Simulation summary

Compound & Symmetry & System & Functional & Remark & Result \\
\hline
monoclinic HfO$_{2}$ & P2$_{1}$/c, No. 14 & titanium interstitial, charge +3, spin 1/2, about C1 symmetry, nucleus: O with 1 Ti at 2.15 Å and 4 Hf at 2.20 to 2.44 Å, 2.15 Å from the atom with the most spin & HSE06 hybrid DFT & - & ¹⁷O isotropic hyperfine coupling constant -1.30 MHz; electron–nuclear dipolar coupling constant T for ¹⁷O (A∥ = A$_{iso}$ + 2T) -3.98 MHz; eQV_zz/h at the ¹⁷O nucleus -2.48 MHz; η$_{EFG}$ 0.68; spin density integrated over the atom's Voronoi cell 0.028 electrons; spin-up minus spin-down p occupation in the atom's PAW sphere 0.009 electrons \\
α-quartz SiO2 & P3221 & Al on Si's site next to Al on Si's site, charge -1, spin 1/2, about C1 symmetry, nucleus: O with 1 Si at 1.58 Å and 1 Al at 1.70 Å, 2.73 Å from the atom with the most spin & r2SCAN on HSE06 geometries & in a test radical the isotropic part was over 25% off the all-electron value & ¹⁷O isotropic hyperfine coupling constant -6.36 MHz; electron–nuclear dipolar coupling constant T for ¹⁷O (A∥ = A$_{iso}$ + 2T) -12.0 MHz \\